Simulation summary

crystal  symmetry  functional  volume [Å³/atom]
Si3Ge  Fm-3m  r2SCAN+rVV10  15.4
Hg2SSe  I-42d  PET-OMat-S (machine-learned potential)  28.8
In2GaAsBi2  Cm  PET-OMat-S (machine-learned potential)  27.3
Nb3MoRu2  Cmmm  SOGGA  15.6